First-principles data

| Compound | Space group | Case | Method | Remark | Result |
|---|---|---|---|---|---|
| reaction [Hf(C3H2O4)(OH)2(H2O)3] + C3H4O4 ⇌ [Hf(C3H2O4)2(H2O)3] + 2 H2O in aqueous solution | - | ligand, in any protonation state: malonate | ωB97M-V/C-PCM//B3LYP-D4 with no outer waters | not checked against measurements, and ωB97M-V/SMD's mean absolute error on binding constants is 8.1 log units | decimal logarithm of the equilibrium constant K at 25 °C 4.6 |
| NH2 adsorbed on β-Si3N4(0001) with 6.0 NH2 and 6.0 NH per nm² | - | adsorbed as the whole molecule, 0.67 per square nanometre | r²SCAN+rVV10 | - | shortest N-H···N hydrogen bond length, from surface H to acceptor N 2.14 Å; maximum adsorption-induced N–H bond length change 0.004 Å |
| the gas-phase ion-pair formation e⁻ + SnH3Br → SnH2Br⁺ + H⁻ + e⁻ | - | - | B2GP-PLYP-D3(BJ)//ωB97X-D3(BJ) | not checked against measurements | thermochemical reaction threshold ΔE(0 K) 10.22 eV |
| the reaction CH2CNCH* + O* → CH2CNC* + OH* on Ir(111) | - | - | rev-vdW-DF2 | - | r(C···H) of the scissile bond in the transition structure 1.41 Å; H-O separation at the saddle point for the nascent bond 1.23 Å; ν‡ (magnitude of the imaginary frequency, fixed slab) 1577 cm^-1; net atomic Bader charges summed over the adsorbate in the transition state -1.11 e; ΔZPE‡ (forward) -0.15 eV |
| gaseous GeCl2(NCMe) | - | name: (acetonitrile)dichlorogermanium | PBE0-D3(BJ)//ωB97X-D3(BJ) | not checked against measurements | vertical ionization potential 9.09 eV; IP_ad 8.26 eV; adiabatic electron affinity (anion is a weakly bound complex of fragments) 1.54 eV; VDE of the anionic complex of weakly interacting fragments 2.19 eV |
| perovskite BaTiO3 with 1 Y for Ti and 1 Nb for Ti in 8 formula units | - | lowest arrangement found, stress-free, space group Cm, pseudocubic axes a ≤ b ≤ c | LDA | the same calculation in PBEsol on the r2SCAN+rVV10 structure missed its lab check | high-frequency dielectric constant along a 5.65; ε∞ (E ∥ b) 5.65; ε∞ (E ∥ c) 5.39 |
| the aqueous cleavage of the Si-H bond of SiHF2-H by OH⁻ | - | 3 further explicit waters, etchant at 1 mol/L, associative path | ωB97M-V/SMD//B3LYP-D4 | this method missed its lab check; no saddle was found, so a constrained structure stands in for it | TS1 electronic energy relative to infinitely separated reactants (Si-O bond forming, H transferring) -16.6 kJ/mol; electronic energy of the third transition state relative to the separated reactants (Si-O forms and H transfer) -40.4 kJ/mol |
| the reaction 3 Al(CH3CH(CH2)CH3)3(g) + Ti(N(CH3)2)3Cp(g) → Al3Ti(s) + 9 CH3C(CH2)CH3(g) + 3 CH3NCH2(g) + 5/2 C2H4(g) + 7/2 H2(g) | - | - | optB88-vdW//rev-vdW-DF2 | this method missed its lab check, putting depositions too far uphill | reaction energy without zero-point or thermal corrections 10.96 eV; Gibbs free energy change at 200 °C for gaseous reactants and products each at 1 bar -0.73 eV; Gibbs free energy change at 300 °C for gaseous reactants and products each at 1 bar -2.85 eV; Gibbs free energy change at 400 °C for gaseous reactants and products each at 1 bar -4.98 eV |
| tetragonal RuTa | - | r2SCAN-optimized geometry | GGA-PBEsol | the lattice has imaginary phonons at 295 K in one or more functionals | ballistic conductance per unit area across the (001) plane 1.38 ×10¹⁵ S/m²; ballistic conductance per unit area across the (100) plane 1.14 ×10¹⁵ S/m²; ballistic conductance per unit area across the (110) plane 1.15 ×10¹⁵ S/m²; ballistic conductance per unit area across the (101) plane 1.33 ×10¹⁵ S/m²; ballistic conductance per unit area across the (111) plane 1.30 ×10¹⁵ S/m² |
| amorphous In-Ga-Zn oxide (In:Ga:Zn = 3:1:2) | - | O atom (bonded to 1 In and 2 Ga; 3.11 Å from the defect) at an O vacancy (charge +2; the missing O was bonded to 1 In, 1 Ga and 2 Zn; nearest metals Zn at 2.3 Å, In at 2.7 Å, Zn at 2.7 Å, Ga at 2.9 Å and Ga at 3.3 Å) | LAK on r²SCAN geometries | such values missed their lab check; a learned potential made the glass | C_Q (e²qQ/h) of ¹⁷O 4.95 MHz |
| formation of the PH(SiH3)⁺/H⁻ ion pair (cation rearranged) in electron collisions with free PH2(SiH3) molecules | - | - | CCSD(T)//ωB97X-D3(BJ) | not checked against measurements | thermochemical reaction threshold ΔE(0 K) 10.46 eV |
| gas-phase dissociative electron attachment e⁻ + MoCl3(NEtMe) → MoCl3 + NEtMe⁻ | - | - | r²SCAN-D4//ωB97X-D3(BJ) | not checked against measurements | thermochemical reaction threshold ΔE(0 K) 2.37 eV |
| [WOF3(OH)(H2O)] = [WO2F3(H2O)]⁻ + H⁺ in aqueous solution | - | - | ωB97M-V/C-PCM//B3LYP-D4 with no outer waters and a literature proton hydration energy | the same calculation in ωB97M-V/SMD missed its lab check | ionisation constant pKa at 25 °C -5.9 |
| gas-phase dissociative electron attachment e⁻ + SbMe → Sb + CH3⁻ | - | - | PBE0-D3(BJ)//ωB97X-D3(BJ) | not checked against measurements | thermochemical reaction threshold ΔE(0 K) 2.19 eV |
| monoclinic HfO2, space group P21/c, with Ce substituted on 6.25% of the cation sublattice | - | Hf30Ce2O64 SQS supercell, one configuration, matched to the polar phase's (001) plane at 0% biaxial strain, own lowest-energy orientation | r²SCAN+rVV10 | - | crystal density 10.012 g cm⁻³; effective phonon frequency of the polar modes 339 cm^-1 |
| Pca21-phase Hf0.5Zr0.5O2 with germanium on 3.12% of its cation sites and charge-uncompensated vacancies on 1.56% of its O sites | - | zero stress, single Zr16Hf15GeO63 SQS cell, homogeneous polarization switching with polar and spacer layers interchanged | HSE06 on r²SCAN+rVV10 geometries | another path to the same state is lower | calculated band-gap energy (at the transition state) 3.82 eV |
| ligand-exchange pathway from HfI4 + Si2H6 to HfHI3 + SiH3SiH2I in the gas phase | - | - | r²SCAN-D4//ωB97X-D3(BJ) | not checked against measurements | molar reaction enthalpy ΔrH at T = 298 K 113.5 kJ/mol |
| CsCl-type AlOs | - | (001) single crystal, transport along [100], fully diffuse surface scattering (p = 0) | r²SCAN + a Boltzmann size-effect model | not checked against measurements; its bulk resistivity comes from a calculation that missed its lab check | ρ(295 K) of a square wire, w = h = 5 nm 13.8 micro-ohm cm; ρ(295 K) of a square wire, w = h = 10 nm 10.1 micro-ohm cm; ρ(295 K) of a square wire, w = h = 20 nm 8.17 micro-ohm cm |
| gaseous FeCp(SiH3)(CO)2 | - | name: dicarbonyl(cyclopentadienyl)(silyl)iron | binary-encounter-Bethe (BEB) theory on Hartree-Fock orbitals with an ωB97M-V threshold | not checked against measurements; Hartree-Fock's electronic state may differ from DFT's | σ_ion (total, electron impact, 8 eV) 0.00451 Å²; σ_ion (total, electron impact, 10 eV) 0.405 Å²; σ_ion (total, electron impact, 12 eV) 1.22 Å²; σ_ion (total, electron impact, 15 eV) 2.84 Å²; σ_ion (total, electron impact, 20 eV) 6.49 Å²; σ_ion (total, electron impact, 30 eV) 13.2 Å² |
| gas-phase reaction PtI → Pt + I | - | - | ωB97M-V//PBE0-D3(BJ) | not checked against measurements; spin-orbit coupling is treated only roughly; a ground state's spin is unsure; the program warned about an electronic state | bond strength as the dissociation enthalpy at T = 298 K 213.2 kJ/mol; Gibbs free energy of reaction at 298 K and 1 bar 184 kJ/mol; Gibbs free energy of reaction at 500 K and 1 bar 164 kJ/mol; Gibbs free energy of reaction at 700 K and 1 bar 144 kJ/mol |
| gaseous SiFClBr2 | - | name: dibromochlorofluorosilane | PBE0-D3(BJ)//ωB97X-D3(BJ) | - | vertical ionization potential 10.81 eV; IP_ad 10.50 eV |
| a-InGaZnO (In:Ga:Zn = 1:1:4) | - | H atom (of a hydroxyl; nearest O at 0.969 and 2.36 Å; its O has Zn at 1.99 Å (which has 4 O), Zn at 2.03 Å (5 O)) at interstitial H (charge -1; as a hydroxyl; nearest metals Zn at 2.4 Å, Zn at 2.4 Å, Ga at 3.1 Å, In at 3.4 Å and Ga at 3.4 Å) | r²SCAN | such values missed their lab check, which had only other elements; a learned potential made the glass; metals trap two of the electrons, and in HSE06 such forms are almost never as stable as charge +1 | C_Q (e²qQ/h) of ²H 0.293 MHz; asymmetry parameter of the nuclear quadrupole interaction 0.07 |
| monoclinic Ga2O3 | - | Ga-site Co, uncharged, at the octahedral gallium position | HSE06 | - | radial distance R of the 3 nearest O atoms from Co 1.92 Å; Co–O bond-stretching stiffness for each of the 3 O atoms closest to Co 6.5 eV/Å²; Co–O distance (4th nearest O atom) 1.92 Å; spring constant along the line from cobalt to the 4th closest oxygen atom 6.0 eV/Å²; Co–O distance (5th to 6th nearest O atoms) 1.97 Å; k_stretch(Co–O) for the 5th–6th nearest O 3.7 eV/Å² |
| the transition state of the gas-phase silylation WH2Cp2 + SiH4 → WH(SiH3)Cp2 + H2 | - | singlet path | ωB97X-D3(BJ) | - | forming H–H bond length 1.30 Å; Mayer bond-order index for the developing H-H bond 0.18 |
| atomic B adsorbed on Si-terminated MnP-type RhSi(011) (axes b < a < c) | - | - | optB88-vdW//rev-vdW-DF2 | the same calculation in rev-vdW-DF2 missed its lab check | formation energy w.r.t. BH3(g) + H2(g) 0.23 eV |
| gas-phase reaction ZnCl(NEt2) → ZnCl(NHEt) + C2H4 | - | - | transition-state theory on r²SCAN-D4//PBE0-D3(BJ) | not checked against measurements | lg(k∞/s⁻¹) at T = 200 °C -15.1; lg(k∞/s⁻¹) at T = 300 °C -10.1; lg(k∞/s⁻¹) at T = 400 °C -6.5 |
| alpha-quartz O2Si | P3221 | Si-site B next to Si-site B, charge -1, spin 1/2, about C1 symmetry, nucleus: B with 4 O at 1.43 to 1.59 Å, part of the defect, 1.59 Å from the atom with the most spin | DD-PBE0 on HSE06 geometries | - | ¹¹B isotropic HFCC -17.1 MHz; axial part b of the boron-11 hyperfine tensor (where A∥ = a + 2b) 3.44 MHz; boron-11 quadrupole coupling constant (QCC) 1.23 MHz; N↑ − N↓ in the atom's Voronoi cell -0.012 electrons |
| CH3CH2CH2CH3 adsorbed on Ru/Si-terminated CsCl-type RuSi(110) | - | - | detailed balance with unit sticking on r²SCAN+rVV10//rev-vdW-DF2 | the same calculation in rev-vdW-DF2 missed its lab check on binding energies | log10 of the thermal desorption rate constant k_des in s⁻¹ at 200 °C 10.2; log10 of the thermal desorption rate constant k_des in s⁻¹ at 300 °C 11.2; log10 of the thermal desorption rate constant k_des in s⁻¹ at 400 °C 11.8 |
| amorphous Al2O3 surface with an OH density of 7.2 nm⁻² | - | reaction Hf(MeCp)2Me(OMe) → Hf(MeCp)2(OMe)* + Me* (Hf(MeCp)2Me(OMe) = methoxo(methyl)bis(methylcyclopentadienyl)hafnium), A = 2.22 nm² per cell | ωB97M-V//r²SCAN+rVV10 | r2SCAN+rVV10 missed its lab check on barriers; one patch of a glass that a learned potential made; the slab has a lower form | energy of the transition state with respect to the separated reactants -0.40 eV |
| clean TiN(100) surface | - | reaction Ru(dmbd)(CO)3 → Ru(dmbd)(CO)2* + CO* (Ru(dmbd)(CO)3 = tricarbonyl(2,3-dimethylbutadiene)ruthenium) at a full inhibitor layer of butylphosphonic acid (bound by BuPO3H2 → PC4H10O3* + ½ H2; 5.6 per nm²), less one molecule per cell,, in-plane cell area 1.78 nm², pressure of the gas 10 Pa | transition-state theory on r²SCAN+rVV10 | not checked against measurements; from a constrained structure, not a true saddle; its electronic state is in doubt; the final products' energy is unknown; with estimated vibrations | log10(r_net / s⁻¹) per site at 150 °C, competing reactions neglected -49.8; log10(r_net / s⁻¹) per site at 250 °C, competing reactions neglected -40.8; log10(r_net / s⁻¹) per site at 350 °C, competing reactions neglected -34.7 |
| W(C2H5)F2* → W(C2H5)F* + F* on W(110) | - | - | r²SCAN+rVV10//rev-vdW-DF2 | this method puts whole depositions too far uphill | ΔEr (each adsorbed species calculated separately) -0.07 eV |
| the reaction MoO2* → MoO* + O* on Mo(111) | - | - | harmonic transition-state theory on RPBE//rev-vdW-DF2 | - | base-10 logarithm of the forward reaction rate constant in s⁻¹ at 200 °C 3.4; base-10 logarithm of the forward reaction rate constant in s⁻¹ at 300 °C 5.1; base-10 logarithm of the forward reaction rate constant in s⁻¹ at 400 °C 6.3; common logarithm of the rate constant of the back reaction in s⁻¹ per site, at 300 °C and unit coverages 8.4 |